First-principles data

Crystal & System & Theory & Remark & Surface ionization energy at the positive end of the polarization [eV] & Ionisation potential at the negatively polarised face [eV] & Electron affinity E$_{vac}$ − E$_C$ on the side with positive bound polarization charge [eV] & Electron affinity (negative polarization face) [eV] & Calculated band gap E$_g$ (counting any surface states) [eV] \\
\hline
isolated slab with 8 metal-atom layers built from bulk ferroelectric Pca21 Hf$_{0.5}$Zr$_{0.5}$O$_2$ in the (101) orientation & c polar axis, Hf and Zr ordered in alternate planes, +1.5% biaxial in-plane strain, 1 pairs of OH⁻ (positive face) and H⁺ (negative face) per 38 Å² cell & r2SCAN+rVV10 & not checked against measurements; sensitive to the arrangement of H; the k-mesh can miss a band edge & 6.91 & 5.38 & 3.23 & 1.70 & 3.68 \\
a free-standing (111) film of 5 cation layers cut from rhombohedral (R3) HfO2 & indexed on a 5.1 × 5.1 × 5.1 Å cell, with 1 HF taken up on each face per 44 Å² cell, faces named by its polarization as cut & one-shot HSE06 on r2SCAN+rVV10 orbitals and geometries & not checked against measurements; the film left that phase as it relaxed, and what it became depends on the search; sensitive to the arrangement of H; the k-mesh can miss a band edge & 8.41 & 8.40 & 2.15 & 2.15 & 6.25 \\